Computed values

With DFT-r2SCAN, we obtain for CaCuAg2Al2 (space group Cmmm) an optical absorption per unit volume of a small spherical particle in water between 400 and 700 nm of 25 μm²/μm³ and an optical absorption per unit volume of a small spherical particle in water between 700 and 1350 nm of 5.0 μm²/μm³.